## m-ZrO$_2$, N substituting for O next to Mg substituting for Zr (N$_\text{O}$–Mg$_\text{Zr}$), charge +2, spin 1/2, on the O site with 3 Zr at a mean 2.09 Å, about C1 symmetry, nucleus: Zr with 6 O at 2.00 to 2.30 Å and 1 N at 2.63 Å, 2.63 Å from the atom with the most spin
r2SCAN on HSE06 geometries results
remark: the isotropic part is numerically unsure by about 3 MHz; the isotropic part lacks core polarization; in a test radical the isotropic part was over 25% off the all-electron value
isotropic component of the ⁹¹Zr hyperfine tensor: 10.4 MHz